Calculated properties

crystal  symmetry  theory  total magnetic moment per atom [μB/atom]
Pb2CuWO6  Fm-3m  TASK  0.10